DFT results

Compound	Space group	Method	Result
La2CuAu	Pmn21, #31	r2SCAN meta-GGA	Au quadrupolar coupling constant C_Q (absolute value) 305 MHz; highest Au NQR frequency 156 MHz
BaSrGa	C2/m, #12	r2SCAN meta-GGA	Sr quadrupolar coupling constant C_Q (absolute value) 10.3 MHz; highest Sr NQR frequency 1.68 MHz; EFG tensor eigenvalue V_zz for Ga -2.10 ×10²¹ V/m²; asymmetry parameter of the electric field gradient at Ga 0.13; Ga quadrupolar coupling constant C_Q (absolute value) 8.70 MHz; highest Ga NQR frequency 4.36 MHz
Co2Rh5Ir2	C2/m	r2SCAN meta-GGA	Ir quadrupolar coupling constant C_Q (absolute value) 70.4 MHz; highest Ir NQR frequency 35.3 MHz
CaMg4Ir	Pmma	r2SCAN meta-GGA	Ir quadrupolar coupling constant C_Q (absolute value) 149 MHz; highest Ir NQR frequency 74.7 MHz